First-principles data

## ScCrO3 (R3c), temperature: 300
DFT-r2SCAN results
relative weight of four-phonon processes in the scattering of heat-conducting phonons at 300 K (r2SCAN Boltzmann transport): 2.4 %
Λ50 at 300 K (phonon BTE, r2SCAN): 66.4 nm

## Al2GeO4(OH)2 (C2/c, #15)
DFT-HSE06 results
calculated band-gap energy: 6.3 eV

## ordered Mg0.2Zn0.8Ag (P4/mmm, #123), (103) slab
DFT-r2SCAN results
work function: 4.3 eV

## CsAgThS3 (Cmcm, #63)
DFT-HSE06 results
calculated smallest direct band-gap energy Eg,dir: 3.35 eV

## CoRu3 (Cmmm)
DFT-r2SCAN results
ΔEf: 0.2 eV per atom

## CuGaSeS (Cc, #9), (010) slab
DFT-r2SCAN results
surface energy per unit area: 0.5 J/m2

## CuN3 (I41/amd)
HSE06+D3 results
calculated band-gap energy: 2.7 eV
lab value: CuN3 (I41/a): band gap 4.17 eV

## LaGaSe2 (Pm, #6)
derived from AMSET without the carriers' screening of phonons (r2SCAN's bands fitted to HSE06's, with spin-orbit coupling), and from the phonons' Boltzmann equation (r2SCAN) results
figure of merit zT at 600 K and optimal hole doping, with κl scaled from its 300 K value: 0.316

## CaFe2O4 (Pnma)
Meep, on r2SCAN+U with the gap of HSE06 results
extinction ratio of the wire-grid polariser at a wavelength of 365 nm: 2.6 dB
transmittance of the wire-grid polariser at a wavelength of 365 nm: 92 %

## In4SbTe3 (Pm-3m, #221)
r2SCAN+rVV10 results
density: 6.90 g/cm^3
energy relative to competing phases: 46 meV per atom
energy of cohesion: 2.94 eV per atom
density of states at the Fermi level: 0.31 per eV per atom

## Hf2ZnN (P63/mmc, #194)
DFT-r2SCAN results
density: 11.69 g/cm^3
energy relative to competing phases: 94 meV per atom
energy of cohesion: 5.84 eV per atom
density of states at the Fermi level: 0.37 per eV per atom

## ZrSnTe (P4/nmm, #129), gap: HSE06, wavelength: 450, period: 100, width: 30, height: 150
Meep, on r2SCAN+rVV10 results
wire-grid polarization extinction ratio (PER) at 450 nm: 32.2 dB
wire grid polariser transmission at 450 nm: 73 %

## DyMg2Cr3S8 (R-3m, #166)
DFT-HSE06 results
remark: with a line 99% as strong at 367 cm⁻¹
strongest IR-active phonon frequency from the HSE06 hybrid functional: 305 cm-1

## TiVO4 (P2/c)
r2SCAN+U results
density: 4.49 g/cm^3

## double perovskite La2MgTiO6, (11-2) slab
r2SCAN+rVV10 results
remark: perhaps lowered by a distortion
surface energy per unit area: 1.4 J/m2

## Cu3Zn(P2O7)2 (P1)
r2SCAN+U results
remark: the magnetic order is undecided
magnetic moment per atom: 0.0 Bohr magnetons per atom